Calculated properties

Crystal & Symmetry & Case & Functional & Remark & Result \\
\hline
Zn5In2Sn5N12 & Cm & - & r2SCAN+rVV10 & - & modulus of rigidity (G) 64 GPa; elastic modulus (E) 167 GPa \\
BaHf$_{3}$N$_{4}$ (barium hafnium nitride) & No. 166 & - & r²SCAN & - & modulus of rigidity (G) 132 GPa; elastic modulus (E) 322 GPa \\
MgZr intermetallic & No. 129 & face: (0 0 1) & r2SCAN, with faces that a learned potential relaxed and DFT didn't & - & energy of formation of a 5 nm nanocrystal based on surface slabs optimised with an ML potential instead of DFT 0.227 eV/atom \\
V$_{2}$W$_{3}$O$_{14}$ (vanadium tungsten oxide) & No. 8 & - & DD-RSH-CAM with spin-orbit coupling & - & calculated bandgap 3.58 eV \\
Lu$_{6}$Pt$_{7}$Cu intermetallic & No. 148 & (4$\bar{3}$$\bar{1}$1)-oriented surface & r²SCAN & - & surface formation energy 1.35 J m-2 \\
HfMoC$_{2}$ (hafnium molybdenum carbide) & No. 194 & (10$\bar{1}$3)-oriented surface & r²SCAN & - & WF 3.57 eV \\
CaBeSi$_{2}$C$_{3}$ & No. 194 & - & r²SCAN & - & cell volume per atom 10.6 Å^3/atom \\
FeCo$_{2}$BeSi$_{2}$ (iron cobalt beryllium silicide) & No. 65 & - & r²SCAN & the magnetic order is undecided & net spin moment 0.06 Bohr magnetons per atom \\